Compound & Case & Theory & Remark & Reaction energy (each species adsorbed separately) [eV] \\
\hline
the reaction Ru(dmbd)(CO)2* → Ru(dmbd)(CO)* + CO* on Al/Ru-terminated RuAl(110) & dmbd: 2,3-dimethylbutadiene & optB88-vdW//rev-vdW-DF2 & this method puts whole depositions too far uphill & -0.40 \\